Within B3LYP-D4/C-PCM, the aqueous cleavage of the Al-O bond of [Al(OH)3-OSi(OH)3]⁻ (a cluster model of a silicate of Al) by acid hydrolysis with H3O⁺ (explicit solvation by 3 extra waters, 1 molar etchant, hydrolytic mechanism) (remark: this method missed its lab check; the metal has fewer neighbors than in many solids, so may react far more easily than its film; the metal may hold too few waters; ωB97M-V's barriers on metals are below measured ones; forms with a further bridge, which can be much lower, were left out) is found to have a G(top) − G(bottom) at 25 °C for the two points that set the ωB97M-V barrier of 54.1 kJ/mol.
Within r2SCAN+rVV10, polar orthorhombic (Pca21) ZrO2 with Gd on 6.25% of the cation sites and compensating vacancies on 1.56% of the O sites (clamped to the polar phase's (001) plane at +2% biaxial strain, in its own lowest orientation, one quasi-random Zr30Gd2O63 cell) is found to have an effective coordination number of gadolinium of 6.9, an average length of bonds to Gd of 2.338 Å, an effective coordination number of zirconium of 6.5, an average length of bonds to Zr of 2.150 Å, an effective coordination number of oxygen of 3.3 and an average length of bonds to O of 2.156 Å.
Within transition-state theory on rev-vdW-DF2//r2SCAN+rVV10, tetrakis(ethylmethylamido)hafnium adsorbed on a full inhibitor layer of acetylacetone (enol) (bound by Hacac + NH2* → C5H7O2* + NH3; 3.4 per nm²) on amorphous Si3N4, surface groups: 4.3 NH2/nm² + 4.3 NH/nm² (10 Pa gas pressure, 1.16 nm² cell) (remark: not checked against measurements; one patch of a glass that a learned potential made; the slab has a lower form; with estimated vibrations) is found to have a common logarithm of the fraction of sites occupied by the intact molecule at equilibrium at 250 °C, disregarding reactions of -11.3.
Within ωB97M-V//r2SCAN+rVV10, the reaction Zr* + 4 F* + 2 Al(CH3)3(g) → Zr vacancy + ZrF2(CH3)2(g) + 2 AlF(CH3)2(g) at a top Zr atom (originally bonded to 6 F) on ZrF4 in the amorphous phase (1.39 nm² slab cell) (remark: r2SCAN+rVV10 missed its lab check on which materials etch; one site of one small amorphous model) is found to have an energy of the overall reaction per atom removed of 3.51 eV.
Within PBE0-D3(BJ)//ωB97X-D3(BJ), the gas-phase dissociative electron attachment e⁻ + MoMeCl3 → MoMeCl2⁻ + Cl (remark: not checked against measurements) is found to have an Eth (thermochemical, 0 K) of 1.72 eV.
atomic Cl adsorbed on Ge(100)-(2×1), with one SH and one H on each dimer, and every SH on the same side of the row (coverage 0.78 per nm²) was studied in rev-vdW-DF2//r2SCAN+rVV10 (remark: not checked against measurements; a self-trapped state could be lower; the gap nearly closes, so it's sensitive to the cell and method), where its adsorption energy, negative when adsorption is favourable equals -2.14 eV and its adsorption energy referenced to half a gas-phase Cl2 molecule equals -0.72 eV.
Within DFT-r2SCAN, an O atom (bonded to 3 In; to 3 In and 1 Ga without the defect; 3.22 Å from the defect) at interstitial H (charge -1; as a hydroxyl; nearest metals Ga at 2.5 Å, In at 2.6 Å, Ga at 2.7 Å, In at 2.7 Å and In at 3.5 Å) in a-In-Ga-O (cation ratio In:Ga = 1:2) (remark: such values missed their lab check; a learned potential made the glass; metals trap two of the electrons, and in HSE06 such forms are almost never as stable as charge +1; includes a lasting rearrangement of the glass) is found to have a C_Q(¹⁷O) of 3.29 MHz and a quadrupole asymmetry parameter η of 0.32.
W(CO)4(ads) on W(110) was studied in RPBE//rev-vdW-DF2 (remark: the same calculation in rev-vdW-DF2 missed its lab check), where its formation energy ΔEf with respect to solid tungsten and gaseous CH4, H2O and H2 equals 5.95 eV.
Within scalar-relativistic r2SCAN, the Fe–Pd pair (neutral atoms, isolated) (lowest potential curve found, separated-atom asymptote set to zero) (remark: not checked against measurements) is found to have a two-body interaction energy at 0.7 Å separation of 552.9 eV, a two-body interaction energy at 0.8 Å separation of 316.3 eV, a two-body interaction energy at 0.9 Å separation of 188.4 eV, a two-body interaction energy at 1 Å separation of 115.0 eV, a two-body interaction energy at 1.1 Å separation of 71.09 eV and a two-body interaction energy at 1.2 Å separation of 44.10 eV.
Within ωB97M-V/SMD//B3LYP-D4 with no outer waters, aqueous [MoOCl2(OH)2(H2O)]⁻ (distorted octahedral, doublet) is found to have an E(HOMO) of -8.741 eV, an energy of the lowest unoccupied molecular orbital (which may be diffuse) of -0.110 eV, a ΔG_solv (implicit solvent) of -251.0 kJ/mol and a dipole moment in the center-of-mass frame of 5.51 D.
Within r2SCAN+rVV10, a surface Zn atom (bonded to 3 O, and to F of the adsorbate; 1.8 Å below the adsorbate-free surface's top heavy atom) beside intact adsorbed ClF3 on bare non-crystalline InGaZnO4 (0.86 nm⁻² coverage) (remark: one small patch, and a learned potential made the glass; partly dissociated, with a bond stretched by over 18%; at best metastable, as a reacted form is lower) is found to have a smallest bonded Zn–O distance of 1.91 Å, a max. Zn-O bond distance of 2.03 Å and a Zn–F bond length to the adsorbate of 1.97 Å.
An In atom (bonded to 6 O; 2.78 Å from the defect) at an O vacancy holding one H (charge -1; as H on metal; the missing O was bonded to 3 In and 1 Ga; nearest metals Ga at 1.6 Å, In at 2.2 Å, In at 2.4 Å, In at 2.5 Å and Ga at 3.4 Å) in amorphous phase of In-Ga-Zn-O with 2:1:2 cation stoichiometry was studied in HSE06 on r2SCAN geometries (remark: such values missed their lab check, which had only other elements; a learned potential made the glass; it may ionize in a larger cell; metals trap two of the electrons, and in HSE06 such forms are almost never as stable as charge +1; includes a lasting rearrangement of the glass), where its ¹¹⁵In nuclear quadrupole coupling constant (C_Q) equals -219 MHz.
the gas-phase dissociation WO2S → WOS + O was studied in CCSD(T)//ωB97X-D3(BJ) (remark: not checked against measurements; a ground state's spin is unsure), where its bond dissociation energy at 0 K equals 6.42 eV.
the solution-phase oxidation by ClO⁻ of the Ge–Si linkage in GeH2(SiH3)–SiH3 (a cluster mimicking SiGe, with water as solvent) (one-step oxidation pathway at c_etchant = 1 M, model with 3 additional explicit H₂O) was studied in r2SCAN-D4/SMD//B3LYP-D4 (remark: this method missed its lab check), where its reactant-complex free energy at 25 °C, referenced to the free reactants equals 31.3 kJ/mol, its Gibbs energy of the transition state relative to the separated reactants (Ge-O forms, Si-O forms, Ge-Si breaks and O-Cl breaks, 25 °C) equals 29.5 kJ/mol and its product-complex free energy at 25 °C, referenced to the free reactants equals -363.8 kJ/mol.
Within r2SCAN on r2SCAN+rVV10 geometries, one CO molecule in amorphous silicon oxycarbide with 9% C and no H (modelled as Si42C10O64) (at one cell's bottleneck, in a ring of 7 Si and 7 O atoms, centred 2.31 Å from the nearest atom of the undisturbed glass, closest contact C to O 2.52 Å) (remark: not checked against measurements; the glass is a bond-switching model; for the intact gas, which may also react with the glass) is found to have a permeation barrier (highest point on the lowest-barrier path through the glass, relative to the free gas) of 0.93 eV and a migration barrier from the lowest-energy site to the highest saddle point on the most favorable path through the glass of 1.07 eV.
the surface reaction acac(ads) → CH3C(O)CHC(CH2)O(ads) + H(ads) on Rh(211) (acac: acetylacetonate) was studied in optB88-vdW//rev-vdW-DF2 (remark: not checked against measurements), where its ΔEr (each adsorbed species calculated separately) equals -0.15 eV.
Within ωB97X-D3(BJ), gaseous BFI2⁺ (doublet, rearranged, cation of: fluorodiiodoborane) is found to have a zero-point energy of 0.200 eV.
Within B2GP-PLYP-D3(BJ)//ωB97X-D3(BJ), dissociative electron attachment to gas-phase GaOI yielding I⁻ and GaO (remark: not checked against measurements) is found to have an Eth (thermochemical, 0 K) of -0.08 eV.
Within DFT-r2SCAN, an O atom (neighbours Ga at 1.84 Å (which has 5 O), Ga at 1.86 Å (4 O), Ga at 2.06 Å (5 O); 2.51 Å from the defect) at interstitial H (charge -1; as H on metal; nearest metals Ga at 1.6 Å, Ga at 2.6 Å, Ga at 3.1 Å, Ga at 3.2 Å and Ga at 3.3 Å) in amorphous In-Ga oxide (In:Ga = 1:5) (remark: not checked against measurements; a learned potential made the glass; usually not the lowest form at this charge; without the cell's charged background, about 0.2 eV higher per unit of positive charge; with the core hole its sign may differ) is found to have an initial-state O 1s core-level shift (CLS) from the mean O binding energy in the defect-free film of -0.09 eV and an initial-state contribution to the O 1s binding energy shift, referenced to the same atom with no defect present of -0.75 eV.
Within LC-ωPBE-D3(BJ)/SMD//B3LYP-D4, the hydrolysis of the Si-Si bond in Si(SiH3)3-SiH3 (a cluster model of silicon) in aqueous solution (+3 explicit H2O, pure H2O, direct, no adduct, not the lowest path found) (remark: this method missed its lab check) is found to have an activation free energy at 25 °C (largest rise from the reactants or any earlier minimum) of 168.6 kJ/mol.
The reaction Al(CO)* + CO(g) → Al(CO)2* at a top Al atom (originally bonded to 2 O and 2 F) on amorphous Al2O3 film surface carrying 7.2 fluorine atoms per nm² (1.11 nm² slab cell) was studied in rev-vdW-DF2//r2SCAN+rVV10 (remark: not checked against measurements; a state may be metastable; one patch of a glass that a learned potential made; the surface is metastable, as it has a lower form), where its energy of reaction for ligand uptake equals 0.56 eV.
Within LAK on r2SCAN geometries, an O atom (of a hydroxyl; neighbours Ga at 1.92 Å (which has 4 O), Zn at 2.08 Å (4 O), Zn at 2.22 Å (5 O); H at 0.970 Å; 0.97 Å from the defect) at interstitial H (charge +1; as a hydroxyl; nearest metals Ga at 2.4 Å, Zn at 2.5 Å, Zn at 2.6 Å, Ga at 2.8 Å and Zn at 3.1 Å) in a-Ga-Zn-O (cation ratio Ga:Zn = 1:2) (remark: such values missed their lab check; a learned potential made the glass) is found to have a C_Q(¹⁷O) of -6.37 MHz and a quadrupole asymmetry parameter η of 0.39.
Within r2SCAN+rVV10, Pca21 Sr:ZrO2 (6.25% Sr on the cation sublattice, 3.12% compensating V_O on the O sublattice, dopants filling adjacent (001) cation planes in sequence) (zero stress, Zr30Sr2O62 supercell, homogeneous switching via Pbcm with O atoms crossing the cation planes) (remark: this method missed its lab check; real films switch at far lower fields) is found to have a homogeneous-switching coercive field from the path's steepest slope, forward of 15.4 MV/cm and a backward-switching intrinsic Ec, from the steepest gradient of the energy–polarization path of 15.5 MV/cm.
Within optB88-vdW//rev-vdW-DF2, the reaction CH2CHCHCH2* + O* → CH2CHCCH2* + OH* on Ir(211) (remark: not checked against measurements) is found to have a ΔEr (each adsorbed species calculated separately) of 0.54 eV.
Within PBEsol on r2SCAN+rVV10 geometries, the TiN/Al0.67Sc0.33N/TiN stack in short circuit ((0001)-oriented wurtzite film, Ti-terminated (111) electrodes) (8 cation planes thick, ordered alloy with zigzag chains of the rarer cation, rock-salt TiN strained to fit the film, abrupt single-domain model, with 1/3 N removed for each outermost cation at its top interface, polarized away from the top interface) (remark: not checked against measurements; the electrode is strained by up to 5.6%; a band edge may be pinned at the Fermi level) is found to have a shift in the top-electrode electron injection barrier, referenced to the stoichiometric interface of -0.29 eV.
One triplet O2 molecule in glassy Al2SiO5 (at the minimum-energy site of one simulation cell, centre 2.49 Å from the closest atom of the guest-free glass, closest contact O···Al = 2.22 Å) was studied in r2SCAN+rVV10 (remark: not checked against measurements; a learned potential made the glass; the search can miss sites where the gas takes an electron or reacts), where its solution energy (relative to the free gas, negative if bound) equals 0.00 eV and its ZPE term in the dissolution energy equals 0.05 eV.
Bi on the Zr site (Bi_{Zr}) in baddeleyite (ZrO2) (q = +1) was studied in DFT-r2SCAN, where its Bader charge on a single Zr atom at 3.6 Å from the defect centre equals 2.66 e and its Bader charge on a single O atom at 4.5 Å from the defect centre equals -1.34 e.
an intermediate of the gas-phase ligand exchange WO2Cl2 + AlH3 → WH(O)2Cl + AlH2Cl (singlet, with both the old and the new bonds) was studied in ωB97M-V//ωB97X-D3(BJ) (remark: not checked against measurements), where its ΔH(298 K) relative to separated reactants equals -92.6 kJ/mol.
Within r2SCAN ΔSCF on r2SCAN+rVV10 geometries, a Si atom (in a molecule with no bond to the surface; bonded to H and 3 N) of intact adsorbed SiH(NMe2)3 on am-SiO2 with a surface OH concentration of 4.1 per nm² (0.69 nm⁻² coverage) (remark: not checked against measurements; one small patch, and a learned potential made the glass; the surface is metastable, as it has a lower form) is found to have a core-level Si 2p3/2 binding-energy shift (relative to Si bonded to H and 3 N in gaseous SiH(NMe2)3) of 0.59 eV, an initial-state part of the Si 2p3/2 shift (relative to Si bonded to H and 3 N in gaseous SiH(NMe2)3) of 1.25 eV and a final-state (screening) part of the Si 2p3/2 shift (relative to Si bonded to H and 3 N in gaseous SiH(NMe2)3) of -0.66 eV.
Within rev-vdW-DF2 with HSE06 band edges, Ni on the W site (Ni_{W}) in 2H-WSe2 (using elemental reference phases for the atomic chemical potentials) (remark: not checked against measurements) is found to have a formation energy ΔEf with the Fermi level at the center of the bandgap of 3.31 eV and a favored charge state for the Fermi level at the gap center of -1 e.
Within DFT-r2SCAN, the C_i–Cl_Cu defect pair in Cu (space group Fm-3m) (108-atom host supercell) (remark: not checked against measurements) is found to have a maximum binding energy among the configurations examined (attraction positive) of 0.230 eV.
Sb-substituted 4H-SiC (P63mc, dopant concentration 7.6×10²⁰ cm⁻³, 1.56% of C positions) (ordered array of neutral impurities on hexagonal (h) sites, 4 nearest-neighbor Si, pure host's r2SCAN lattice, local symmetry 3m, spin-orbit coupling neglected) was studied in HSE06 on r2SCAN geometries (remark: this method missed its lab check; another form is close in energy, and other methods may prefer it), where its electron conductivity effective mass equals 0.415 m₀ and its bare plasma frequency ωp equals 1.58 eV.